Simulation summary

Q: What does PBEsol give for the band of the Si-O stretch of O bonded to Hf and Si (mixed with the Hf-O stretch of O bonded to Hf and Si; one mode per cell) at the reacting site after the step O-HfCl3* + tBuOH → O-HfCl2(OtBu)* + HCl (earlier: HfCl4 binds at O-H and loses Cl as HCl) on α-cristobalite SiO2(101) with a single-silanol density of 4.9 nm⁻² (1.6 nm² supercell) (remark: such values missed their lab check in r2SCAN+rVV10; the product may have lower forms)?
A: The harmonic vibrational frequency is 1016 cm^-1.